Q: What does PET-OMat-S (machine-learned potential) give for neutral N at an interstitial site (Nᵢ) in bcc elemental iron in Im3̄m (supercell size: 32 atoms, reference: pure elements)?
A: The formation enthalpy is 0.15 eV.